{"formula": "OsAl", "sg": "Pm-3m, No. 221", "case": "vacancy-assisted La migration, La substituting for Os together with an Os vacancy as the initial state, whose lowest-energy solute-vacancy complex places La on an Al site", "xc": "RPBE on r2SCAN geometries", "remark": "not checked against measurements; the host rearranges differently round the pair and the lone vacancy", "impurity–vacancy binding energy (positive if attractive) [eV]": 0.43}
{"formula": "N dangling bond (backed by three Ga) with added OH near the interface of Si3N4 on the polar faces of GaN", "case": "1.0 Å deep in GaN, interface 2, N-face (000-1) GaN/Si3N4", "xc": "HSE06", "remark": "one site in one model; the site was built around H, so may be tight; a lower structure may be missing; a nearby site is lower; a lower state of another sort isn't counted; its depth differs with its charge; not checked against measurements", "OH-radical binding energy (bound if >0), q = 0 before and after binding [eV]": 2.02, "OH-radical binding energy, positive if bound, Fermi level at the gap center of GaN [eV]": 1.80, "E_b (positive = bound) vs. free OH radical, E_F = E_CBM of GaN [eV]": 0.19}
{"formula": "zinc-blende-type AlN alloyed with B and Gd at cation fractions of 4.17% and 4.17%, respectively", "case": "zero external stress, random alloy modelled by one Al44B2Gd2N48 SQS", "xc": "r2SCAN+rVV10", "average QTAIM atomic charge of Al [e]": 2.49, "average QTAIM atomic charge of Gd [e]": 1.84, "average QTAIM atomic charge of B [e]": 2.15, "average QTAIM atomic charge of N [e]": -2.45}
{"formula": "N substituting for O, with H added, near the a-Al2O3/a-In3GaZn2O8 interface", "case": "2.4 Å deep in a-In3GaZn2O8, measured from interface 1", "xc": "HISS", "remark": "one site in one model; includes a wider rearrangement of the stack; the passivant doesn't stay bonded at the defect; its depth differs with its charge; not checked against measurements", "H binding energy at fixed charge state q = +4 (free-atom reference, positive = bound) [eV]": 3.05}
{"formula": "amorphous SiO2 with 4.1 F per nm²", "case": "etch step (*O)2SiF2 + H(g) → (*O)SiF2• + *OH (H• breaking the Si-O back bond, from the O side), at a site with one Si that starts bonded to F at 1.56, F at 1.58, O at 1.60 and O at 1.61 Å, whose 1.61 Å bond breaks, 1.45 nm² cell", "xc": "r2SCAN+rVV10", "remark": "one edge is a state of the slab's back; one patch of a glass that a learned potential made; one site of one small amorphous model; the surface is metastable, as it has a lower form", "vacuum-referenced highest occupied eigenvalue of the slab prior to the step [eV]": -8.84, "E_LUMO (slab, before reaction, vs. vacuum) [eV]": -2.35}
{"formula": "rutile SnO2", "sg": "P42/mnm", "case": "Tc on Sn's site, charge +2, spin 1/2, about D2h symmetry, nucleus: O with 1 Tc at 1.89 Å and 2 Sn at 2.21 Å, 1.89 Å from the atom with the most spin, mean of 2 alike", "xc": "HSE06", "¹⁷O HFC principal value A_ii (lowest in magnitude) [MHz]": 0.16, "oxygen-17 hyperfine interaction tensor eigenvalue with the middle absolute value [MHz]": -1.07, "¹⁷O principal hyperfine coupling constant (largest in magnitude) [MHz]": 7.15, "A_iso^core(¹⁷O) [MHz]": -3.90}
{"formula": "N-vacancy defect near the interface of pseudomorphically strained Al0.5Ga0.5N on GaN(0001)", "case": "GaN (000-1) N-face against Al0.5Ga0.5N, interface 2, 0.9 Å into GaN, site bonded to 1 Al + 3 Ga", "xc": "HISS", "remark": "one site in one model; a metastable level in HSE06; the same calculation in HSE06 missed its lab check", "Fermi level position above the GaN VBM where the stable charge state changes between +3 and +2 [eV]": 1.04, "Fermi level position above the GaN VBM where the stable charge state changes between +2 and +1 [eV]": 0.87}
{"formula": "bixbyite (Ia-3) Y2O3 with a hydroxylated (111) face carrying bridging OH at an areal density of 3.1 nm⁻²", "case": "F atom (in C2F3O2; bonded to C; one of 2 alike) of the adsorbed product of the step OH* + CF3COOH → O2CCF3* + H2O, adsorbed at a surface density of 0.52 × 10¹⁴ per cm²", "xc": "HSE06 ΔSCF on r2SCAN+rVV10 geometries", "remark": "not checked against measurements; the product may have lower forms", "F 1s binding energy minus that of F bonded to C in gaseous CF3COOH [eV]": -1.32}